DFT results

Compound	Case	Functional	Remark	Result
the aqueous cleavage of the Ge-O bond of GeH2(SiH3)-OH (a cluster model of SiGe) by HCl	3 further explicit waters, etchant at 1 mol/L, its parts already together, associative path	B3LYP-D4/C-PCM	this method missed its lab check	Gibbs energy rise at 25 °C (between the two points that set ωB97M-V's barrier) 24.6 kJ/mol
the reaction CHOH* → COH* + H* on Sc/Si-terminated ScSi(010) (axes c < a < b)	-	RPBE//rev-vdW-DF2	-	activation barrier from the adsorbed reactant 1.14 eV